| Formula | Space group | System | Functional | Remark | Result |
|---|---|---|---|---|---|
| amorphous In-Ga mixed oxide with a molar In-to-Ga ratio of 1:1 | - | In atom (bonded to 6 O; 3.38 Å from the defect) at an O vacancy holding two H (charge 0; as two H on metals; the missing O was bonded to 3 In and 1 Ga; nearest metals In at 1.9 Å, In at 2.1 Å, Ga at 2.4 Å, In at 2.5 Å and In at 3.9 Å) | DFT-r2SCAN | such values missed their lab check, which had only other elements; a learned potential made the glass | C_Q (e²qQ/h) of ¹¹⁵In 109 MHz; η (EFG) 0.69 |
| alpha-quartz SiO2 | P3221 | Zr on Si's site next to a vacancy of Si, net spin 1 μB at charge +1 and 0 μB at charge 0 | HSE06 + one-dimensional multiphonon theory | from an extrapolated curve; near or past the s-wave limit, so it only shows fast capture; such values missed their lab check badly, and real capture can be far faster | direct nonradiative multiphonon hole capture cross section at T = 300 K, initial charge state 0 5.1e-15 cm²; direct nonradiative multiphonon hole capture cross section at T = 150 K, initial charge state 0 6.5e-15 cm²; direct nonradiative multiphonon hole capture cross section at T = 450 K, initial charge state 0 4.4e-15 cm²; hole trapping coefficient at 300 K via direct multiphonon emission, trap charge state 0 prior to capture 2.9e-08 cm³/s; apparent activation energy Eσ for hole capture at charge 0, from the cross-section near 300 K -0.01 eV |